Simulation summary

| Formula | Space group | System | Method | A({017})/A_total from the Wulff construction [%] |
|---|---|---|---|---|
| Ti7V2PbSnC8 | #156 | face: (0 1 7) | DFT (r2SCAN) | 29 |